{"formula": "InGaZnO4 in a low-density amorphous state at 5.53 g/cm³", "case": "O atom (bonded to 1 In and 3 Zn; 3.81 Å from the defect) at an O vacancy (charge 0; the missing O was bonded to 1 In, 1 Ga and 1 Zn; nearest metals Ga at 1.6 Å, In at 1.8 Å, Zn at 1.9 Å, Zn at 3.1 Å and Zn at 3.1 Å)", "xc": "DFT (r2SCAN)", "remark": "not checked against measurements; a learned potential made the glass; includes a lasting rearrangement of the glass; with the core hole its sign may differ", "O 1s XPS binding energy shift (initial-state approximation) referenced to the mean of all O sites in the defect-free film [eV]": -0.47, "initial-state O 1s core-level binding energy shift relative to the same atom in the defect-free structure [eV]": -0.07}